| formula | space group | system | functional | result |
|---|---|---|---|---|
| Ga₂InN₆Sc₃ | Amm2 | +1% biaxial strain in the (001) plane | DFT-PBEsol | computed Eg (direct) 0.325 eV |
| O₃PbZr | I4/m | at 5 GPa | DFT-r2SCAN | computed Eg (direct) 2.412 eV |
| Bi₂GaS₆Sb | R3m | at 1.5 GPa | HSE06+D3(BJ) | computed Eg (direct) 0.908 eV; direction-averaged hole mass mh (harmonic mean) 0.363 m_0 |
| WTe2 | P-6m2 | - | DFT-PBEsol | computed Eg (direct) 1.028 eV |
| Rn | Im3̄m | - | HSE06+D3 | computed Eg (direct) 6.066 eV |
| BiRhSe | P2₁3 | at 1.5 GPa | B3PW91 | computed Eg (direct) 1.652 eV; median of the optical transition energies 3.165 eV |
| MnO₄Zr | P2₁/c | at 6 GPa | DFT-HSE06 | computed Eg (direct) 2.516 eV; largest single-site spin moment (m_max) 2.909 μB |
| S₄Se₂TiZr₂ | Cm | - | r²SCAN+D3(BJ) | computed Eg (direct) 0.738 eV |